DFT results

We ran SevenNet-0 (machine-learned potential) on TiCu2Al (F-43m) and found that its frequency of the lowest Γ-point optical mode (negative values denote imaginary frequencies) is 137.1 cm^-1.
We ran DFT-HSE06 on Zr4RhIn (P4/mmm) and found that its frequency of the lowest Γ-point optical mode (negative values denote imaginary frequencies) is 72.74 cm^-1.
Experimentally, Sr2Nb2O7 (Cmc21) has a refractive index of 2.17 (at 589 nm, greatest principal value). When layered perovskite Sr2Nb2O7 (Cmc21) is calculated with DFT-r2SCAN, the frequency of the lowest Γ-point optical mode (negative values denote imaginary frequencies) is 49.12 cm^-1, the ε∞ (isotropic average) is 4.357 and the directionally averaged long-wavelength refractive index is 2.087.
When ordered Sr2Zn0.5Cd0.5Bi2 (Cm) (+1.2% biaxial strain in the (001) plane) is calculated with DFT-PBEsol, the frequency of the lowest Γ-point optical mode (negative values denote imaginary frequencies) is 40.17 cm^-1.
When TaVPt6 (Cmmm) (+0.8% biaxial strain in the (001) plane) is calculated with DFT-r2SCAN, the frequency of the lowest Γ-point optical mode (negative values denote imaginary frequencies) is 54.77 cm^-1.
We ran DFT-PBEsol on beta-NiAl (+2.25% shear strain between [001] and [110]) and found that its frequency of the lowest Γ-point optical mode (negative values denote imaginary frequencies) is 287.7 cm^-1.
We ran DFT-r2SCAN on HfCo2Ag (P4/mmm) and found that its frequency of the lowest Γ-point optical mode (negative values denote imaginary frequencies) is 120.3 cm^-1.
When PdCuGa2 (P4/mmm) is calculated with AM05, the frequency of the lowest Γ-point optical mode (negative values denote imaginary frequencies) is 80.90 cm^-1.
When Ca3W2N6 (I4/mmm) (-3.6% biaxial strain in the (001) plane, other dimensions held) is calculated with PET-MAD-S 1.6 (machine-learned potential), the frequency of the lowest Γ-point optical mode (negative values denote imaginary frequencies) is 69.02 cm^-1.
We ran PET-MAD-S 1.6 (machine-learned potential) on Si4GeC3 (P-43m) (+1.6% biaxial strain in the (001) plane, other dimensions held) and found that its frequency of the lowest Γ-point optical mode (negative values denote imaginary frequencies) is 227.1 cm^-1.
We ran rVV10 on ordered InSbS1.5Se1.5 (R3m) and found that its frequency of the lowest Γ-point optical mode (negative values denote imaginary frequencies) is 20.43 cm^-1.
We ran DFT (LDA) on ZrCuAg2 (I4/mmm) and found that its frequency of the lowest Γ-point optical mode (negative values denote imaginary frequencies) is 136.7 cm^-1.
When ordered Sr0.75Ca0.25S (Pm-3m) is calculated with DFT-r2SCAN, the frequency of the lowest Γ-point optical mode (negative values denote imaginary frequencies) is 87.66 cm^-1, the ε∞ (isotropic average) is 4.350, the directionally averaged long-wavelength refractive index is 2.086 and the linear birefringence (e-ray index minus o-ray index) is 0.000.
When Ni6SiSb (P4/mmm) is calculated with PET-OMat-S (machine-learned potential), the frequency of the lowest Γ-point optical mode (negative values denote imaginary frequencies) is 115.4 cm^-1.
We ran r²SCAN+D3(BJ) on SrBi2HfO6 (R3) and found that its frequency of the lowest Γ-point optical mode (negative values denote imaginary frequencies) is 72.48 cm^-1, its ε∞ (isotropic average) is 5.104, its directionally averaged long-wavelength refractive index is 2.259 and its linear birefringence (e-ray index minus o-ray index) is -0.071.
We ran DFT-PBEsol on V3Te4 (P63/m) and found that its frequency of the lowest Γ-point optical mode (negative values denote imaginary frequencies) is 56.01 cm^-1.